Simulation summary

Within r2SCAN+rVV10, a silver-for-silicon substitution (Ag_{Si}) in trichromium silicide in Pm3̄n (substitution level 1/8) is found to have an electronic density of states near the Fermi level (within about 0.4 eV) of 0.652 states/eV per atom.